Task: estimate the DFT (PBEsol) result for K2NaFeO3 in Cmme.
Answer: highest spin magnetic moment among all atomic sites 3.352 Bohr magnetons

Task: estimate the SOGGA11 result for Y substituting for Nb in Nb3Au in Pm-3n (1 in 24) (remark: doubtful: it includes the strain energy of another functional's geometry).
Answer: substitutional energy 0.42 eV

Q: What does hybrid DFT (HSE06) give for intermetallic TiPdCuIn in F4̄3m (remark: doubtful: it includes the strain energy of another functional's geometry)?
A: The heat of formation is -0.47 eV atom⁻¹.

Task: estimate the DFT (LDA) result for VSn2PtS7Te in Cm.
Answer: calculated band gap 0.00 eV

Task: estimate the hybrid DFT (HSE06) result for the (11-20) surface of BaBi2O6 in P-31m (5.6 Å film).
Answer: avg. NN distance rNN 2.076 Å, slab thickness d between the centres of the outermost atoms 4.825 Å and shortest interatomic distance 1.933 Å

Task: estimate the DFT (r2SCAN) result for the Sb_As defect in Rb₂GeAs₂ in Ibam (1 in 12).
Answer: substitutional energy 0.35 eV

Task: estimate the DFT (PBEsol) result for the Nb_Ti defect in Heusler TiCu₂Al (1 in 8).
Answer: substitutional energy 0.91 eV

Task: estimate the DFT (r2SCAN) result for the neutral Cu_Ga defect in intermetallic Cu₉ZnGa₂ in P4/mmm (48-atom cell, from the pure elements).
Answer: E_form 0.35 eV

Task: estimate the DFT (PBEsol) result for a (10-10) film of SrLa2Cu6 (about 13 Å thick ({11-20} on the underlying hexagonal axes), with Ag for the outermost Cu).
Answer: vacuum work function 3.67 eV

Q: What does SevenNet-l3i5 (machine-learned potential) give for ZnPb₃S₄ (zinc lead sulfide) in Pm3̄m (remark: doubtful: the cell and its end members may not have kept one structure)?
A: The PbS–ZnS mixing energy (Fm3̄m endmembers as reference) is 110.0 meV/atom.

Task: estimate the hybrid DFT (HSE06) result for the (11-20) surface of SrMg2P2 in P-3m1 (6.4 Å film).
Answer: surface energy σ 0.96 J m-2

Q: What does DFT (PBEsol) give for Fe substituting for Ni in Ir2CoNi in I4/mmm (1 in 8)?
A: The electronic DOS in a window of about ±0.4 eV centered on the Fermi energy is 1.407 states/eV per atom, the spin polarisation of the electronic states near the Fermi level is -7.79 %, the net spin magnetisation per cell is 7.875 Bohr magnetons and the highest spin magnetic moment among all atomic sites is 2.040 Bohr magnetons.

Task: estimate the hybrid DFT (HSE06) result for ScGe in Pnma (remark: doubtful: it includes the strain energy of another functional's geometry).
Answer: heat of formation -0.90 eV atom⁻¹

Task: estimate the hybrid DFT (HSE06) result for SrCa3Ge2O8 in Amm2.
Answer: volume per atom 12.0 Å^3/atom

Q: What does DFT (r2SCAN) give for the Zr_Hf defect in HfPdSi (hafnium palladium silicide) in Pnma (1 in 16)?
A: The cell parameter a is 6.581 Å, the unit-cell edge length b is 3.867 Å, the lattice constant c is 7.568 Å, the avg. dopant–NN distance (15 neighbors) is 3.047 Å and the change in average atomic volume is 0.157 %.

Q: What does DFT (PBEsol) give for intermetallic HfZrGa₂ in I4₁md?
A: The heat of formation is -0.63 eV atom⁻¹.